First-principles data

formula; space group; system; theory; remark; result
Sn5Mo; I4/mcm, No. 140; neutral molybdenum monovacancy (VMo), 24-atom cell, Mo-rich; DFT (r2SCAN); doubtful; defect formation energy 1.35 eV
TiSn2S6; -; V substituting for Sn in a sheet, 25% V; DFT-PBEsol; -; work function 5.93 eV
Zn3AuCa; Cmcm, No. 63; (110) facet, 20.5 Å film; r²SCAN+D3(BJ)-ATM+SOC; -; work function 3.80 eV
Rh3CuAl2; P4/mmm; neutral Al vacancy, 24-atom cell; DFT (r2SCAN); -; "mean outward shift of the defect site's first shell of neighbours -0.036 Å; largest shift of a host atom 0.127 Å"